Ga₇AlAs₂Sb₆ (Pm), under biaxial strain of +2.4% in the (001) plane / PBEsol / volume 27.8 Å³/atom
H₄FeO₂Br₂ (C2/m) / PBEsol / volume 13.4 Å³/atom
Pb₃SnSe₄ (C2/m), at 2 gigapascals / MACE-MPA-0 (machine-learned potential) / volume 28.4 Å³/atom
Pd₇Tl (Fm3̄m) / PET-MAD-S 1.6 (machine-learned potential) / volume 15.7 Å³/atom
LaAgIn5 (P4/mmm) / r2SCAN+SOC / volume 25.8 Å³/atom
ordered ZrS₀.₅Se₁.₅ (Pmm2) / GFN1-xTB (tight binding) (remark: doubtful: it relaxed to a cell whose proportions differ from the given one's by over 8%) / volume 23.1 Å³/atom
CsMgBiCl₆ (P312), at 3 gigapascals / HSE06 / volume 29.6 Å³/atom
ordered In₀.₈Ga₀.₂N (I4̄) / GFN1-xTB (tight binding) / volume 16.3 Å³/atom